First-principles data

Calculations on the W_Mo-C_i pair in cubic molybdenum in Im-3m, cubic (108-atom host supercell) with PBEsol on rescaled r2SCAN geometries (remark: not checked against measurements) yield a binding energy (of the most stable configuration found, positive if they attract) of 0.010 eV.
Calculations on the Mn_Ru-O_i pair in hexagonal ruthenium in P63/mmc, hexagonal (96-site cell, 1.80 Å separation, no common host neighbours, O with 3 Ru neighbours) with RPBE on rescaled r2SCAN geometries (remark: not checked against measurements; the functionals find different magnetic states) yield a binding energy (positive if they attract) of 0.681 eV.
Calculations on a pair of substitutional Si and Ti atoms on the Cu sublattice of cubic copper in Fm-3m, cubic (108-atom host supercell) with RPBE on rescaled r2SCAN geometries (remark: the same calculation in r2SCAN missed its lab check on indium's pairs in Cu and Ag) yield a binding energy (of the most stable configuration found, positive if they attract) of 0.137 eV.